When Li4V2O7 (C2/m) is calculated with r²SCAN, the magnetic moment is 0.00 μB/atom.
We ran HSE06+D3 on Sn4Se3S (No. 6) and found that its magnetic moment is 0.00 μB/atom.
We ran r²SCAN+rVV10 on NiIr2Zn5 (No. 55) and found that its magnetic moment is 0.00 μB/atom.
When LiTiIrPd (No. 216) is calculated with r²SCAN, the magnetic moment is 0.00 μB/atom.
When NbMo3Co3 (No. 187) is calculated with PBEsol, the magnetic moment is 0.00 μB/atom.
When CsCr2OS2 (P4/mmm) is calculated with r²SCAN, the magnetic moment is 0.00 μB/atom.
When Na2Co2Al2O7 (No. 162) is calculated with r²SCAN, the magnetic moment is 0.00 μB/atom.
When KAuTe2 (No. 127) is calculated with r²SCAN+rVV10, the magnetic moment is 0.00 μB/atom.
We ran r²SCAN on LiUO3 (Cmcm) and found that its magnetic moment is 0.00 μB/atom.
We ran r²SCAN on Ba3Ho4O9 (P-6) (remark: 4f moments left out) and found that its magnetic moment is 0.00 μB/atom.
We ran r²SCAN on Li2YScO4 (P21/m) and found that its magnetic moment is 0.00 μB/atom.
We ran r²SCAN on indium(I) tetrafluoroborate (No. 216) and found that its magnetic moment is 0.00 μB/atom.
When LiCa3N (Pm-3m) is calculated with r²SCAN+rVV10, the magnetic moment is 0.00 μB/atom.
When ZrH (Pm-3) is calculated with r²SCAN, the magnetic moment is 0.00 μB/atom.
When Sm3Os (No. 62) is calculated with r²SCAN (remark: 4f moments left out), the magnetic moment is 0.00 μB/atom.
We ran r²SCAN on GdNiSi (P-6m2) and found that its magnetic moment is 2.46 μB/atom.